First-principles data

formula; symmetry; case; method; calculated lowest direct band-gap energy E_dir [eV]; expt.
AlInGa2O6; R3; -; GGA-PBE; 2.470; -
In2Ga4P5As; Cm; -3.6% uniaxial strain along [100], other dimensions held; GGA-PBEsol; 0.782; -
Bi4S3Te3; -; free-standing 2D crystal, +1.6% biaxial strain in its plane; HSE06 hybrid DFT; 1.236; -
Ta2NbPO10; Amm2; on the lattice of Ta2NbVO10; GGA-PBE; 3.065; -
In5Al3P7As; Cm; -; vdW-DF-C09; 1.305; -
2H-SnS2; P-3m1; +3% biaxial strain in the (0001) plane, other dimensions held; PBE+D3(BJ); 1.143; unstrained SnS2 (CdI2 type (C6), P-3m1): smallest direct gap 2.88 eV (direct transition, optical absorption)
tetragonal PbTiO3; P4mm; -; GGA-PBE; 2.238; -
TaNb2AsO10; Amm2; -; r2SCAN meta-GGA; 3.591; -
Pb2HfSnO6; C2/m; -; HSE06 hybrid DFT; 3.539; -
CuPt-ordered GaAlAs2; -; -; GGA-PBEsol; 0.816; -
ScGaO3; P6_3/mmc; -; DFT-LDA; 2.904; -
LiC; Immm; -2.25% biaxial strain in the (100) plane; PBE0@PBE; 5.457; -